First-principles data

## hexagonal InGaO3 in P63/mmc
DFT (r2SCAN) results
calculated Kane energy EP of the lowest direct interband transition: 3.12 eV

## ZrCuGe2 in P4/nmm
DFT (r2SCAN) results
formation energy: -0.51 eV atom⁻¹

## CaNi2P2 in I4/mmm
r2SCAN+rVV10 results
formation energy: -0.94 eV atom⁻¹

## ThTe in Pm-3m, wavelength: 633, thickness: 10
r2SCAN+rVV10, for the best-conducting or the mean polarisation results
first plasmon energy Ep (best-conducting or mean polarisation): 15.74 eV

## Li3(N3)Cl2 in C2/m
DFT (r2SCAN) results
mean atomic volume: 14.1 Å³ per atom

## CaY2Se4 in P2/m
DD-r2SCANH with spin-orbit coupling results
calculated band-gap energy: 2.31 eV

## Li2MgF4 in Cmmm
r2SCAN, of the electrons alone, at long wavelengths results
RI: 1.375
Δn: 0.019

## CH2N2 in Fdd2
DFT (r2SCAN) results
formation energy: 0.02 eV atom⁻¹

## NaMgBN2 in P4/nmm
hybrid DFT (HSE06) results
calculated band-gap energy: 2.79 eV

## ZrWRe2 in Fm-3m
DFT (r2SCAN) results
hyperbolic bandwidth: 0.00 eV
C* value in CIELAB colour space: 4
lightness index L*: 82
colour coordinate a*: 3
b* color value (+ yellow, − blue): 3
lowest principal plasma energy: 3.61 eV

## CaThCoH5 in I4mm
DFT (r2SCAN) results
formation energy: -0.44 eV atom⁻¹

## SrMn2Sb2 in P-3m1
DFT (r2SCAN) results
electron effective mass: 0.79 m0